First-principles data

crystal  system  method  remark  result
Mo(CH2CHCH2)(CO)2* fragmentation step giving Mo(CO)2* + CH2CHCH2* on an Mo(321) slab  -  RPBE//rev-vdW-DF2  this method puts whole depositions too far uphill  energy of reaction with all species adsorbed separately -0.25 eV
bare Ru(0001)  reaction RuO4 → RuO3* + O* at a full inhibitor layer of methanethiol (bound by MeSH → CH3S* + ½ H2; 6.3 per nm²), less one molecule per cell,, 1.57 nm² cell  optB88-vdW//r2SCAN+rVV10  not checked against measurements; its electronic state is in doubt; the inhibitors move aside, over an unknown barrier  ΔE, separated reactants → adsorbed products -4.29 eV
dehydrated amorphous SiO2 with 1.4 free OH groups per nm² and strained, exposed Si atoms  reaction O-H* + B2H6 → O-B2H5* + H2, 1.45 nm² supercell  rev-vdW-DF2//r2SCAN+rVV10  not checked against measurements; one patch of a glass that a learned potential made; other bonds change too; the gaseous product is hardly bound there; the slab has a lower form  ΔE, separated reactants → adsorbed products 0.04 eV
the reaction AlH3Cl* + Cu* → AlH2Cl* + CuH* on Al-terminated θ-CuAl2(001)  -  RPBE//rev-vdW-DF2  this method puts whole depositions too far uphill; the surface itself rearranges  energy of reaction with all species adsorbed separately -0.18 eV
reaction Zn(C2H5)(hfac)* → Zn(hfac)* + C2H5* on Cu(111)  hfac: hexafluoroacetylacetonate  RPBE//rev-vdW-DF2  this method puts whole depositions too far uphill  energy of reaction with all species adsorbed separately -0.39 eV
a-Si3N4 with 4.3 NH2/nm² and 4.3 NH/nm²  reaction NH2* + pyrrole → NC4H4* + NH3, 1.16 nm² supercell  r2SCAN+rVV10  not checked against measurements; its edge-sharing tetrahedra may be unusually reactive; one patch of a glass that a learned potential made; the slab has a lower form  ΔE, separated reactants → adsorbed products -0.55 eV; reaction energy between isolated reactants and isolated products -0.33 eV; ΔE_des (gaseous product) 0.22 eV
PF2* → PF* + F* on Rh(211)  -  RPBE//rev-vdW-DF2  not checked against measurements  energy of reaction with all species adsorbed separately -0.55 eV
clean (110) facet of W  reaction Ru(tmm)(CO)3 → Ru(tmm)(CO)2* + CO* (Ru(tmm)(CO)3 = tricarbonyl(trimethylenemethane)ruthenium) at a full inhibitor layer of butanethiol (bound by BuSH → C4H9* + S* + ½ H2; 2.7 per nm²), less one molecule per cell,, 1.48 nm² supercell  optB88-vdW//r2SCAN+rVV10  not checked against measurements; the inhibitors move aside, over an unknown barrier  ΔE, separated reactants → adsorbed products -3.33 eV